DFT results

Within r2SCAN+rVV10, ilmenite-type SmScO3 (stress-free, space group R-3) (remark: not checked against measurements; the ilmenite-type cell's phonons weren't tested) is found to have a lattice constant along the shortest axis of 5.604 Å, a median of the lattice constants a, b and c of 5.604 Å, a max(a, b, c) of 14.892 Å, a V/f.u. of 67.50 Å3 and a maximum displacement from an ideal lattice site of 0.10 Å.
carbon (space group #227) (in biaxial tension in (100), equal strains in the plane, free along its normal) was studied in r2SCAN, where its C–C bond length (most elongated bond, biaxial strain ε = 0%) equals 1.541 Å, its C–C bond length (most elongated bond, biaxial strain ε = 0.8%) equals 1.548 Å, its C–C bond length (most elongated bond, biaxial strain ε = 2%) equals 1.559 Å, its C–C bond length (most elongated bond, biaxial strain ε = 4%) equals 1.578 Å, its C–C bond length (most elongated bond, biaxial strain ε = 6%) equals 1.597 Å and its C–C bond length (most elongated bond, biaxial strain ε = 8%) equals 1.616 Å.